First-principles data

When Tl2LaNpSe4 in P2/m is calculated with r2SCAN+rVV10, the electron density of states mass is 1.9 m_e, the effective density of conduction states at 300 K is 6.5e+19 per cm³, the distance to the next conduction band of its spin is 0.09 eV, the hole mass is 0.91 m_e, the hole density of states mass is 3.6 m_e and the effective density of valence states at 300 K is 1.7e+20 per cm³.

We ran r²SCAN on Ba3Eu2Si2N6 in C2/c and found that its electron density of states mass is 1.2 m_e, its effective density of conduction states at 300 K is 3.3e+19 per cm³, its distance to the next conduction band of its spin is 0.05 eV, its distance to the conduction bottom of the other spin is 0.03 eV, its hole mass is 8.4 m_e and its hole density of states mass is 4.7 m_e.

When trigonal CsLiPtCl$_{6}$ in P312 is calculated with r2SCAN+rVV10, the electron density of states mass is 12 m_e, the effective density of conduction states at 300 K is 1e+21 per cm³, the distance to the next conduction band is 0.03 eV, the hole mass is 11 m_e, the hole density of states mass is 14 m_e and the effective density of valence states at 300 K is 1.4e+21 per cm³.

We ran r2SCAN+rVV10 on monoclinic Rb$_{2}$Pu$_{2}$ZrSe$_{6}$ in C2/m and found that its electron density of states mass is 3.2 m_e, its effective density of conduction states at 300 K is 1.4e+20 per cm³, its distance to the next conduction band of its spin is 0.02 eV, its distance to the conduction bottom of the other spin is 0.47 eV, its hole mass is 0.63 m_e and its hole density of states mass is 0.79 m_e.